DFT results

Ru2LaSiAs in I4mm, at a pressure of 6 GPa by HSE06 hybrid DFT -> density of states within about 0.2 eV of the Fermi level 0.316 states/eV per atom